DFT results

r2SCAN+U predicts that Co2Mn(PO4)2 (space group P21/c) has a magnetization M of 0.00 Bohr magnetons per atom.